- WS₃ (Pm3̄m, cubic): rVV10 (remark: doubtful: it includes the strain energy of another functional's geometry) relative total energy (P4/nmm phase taken as zero) 84.38 meV atom⁻¹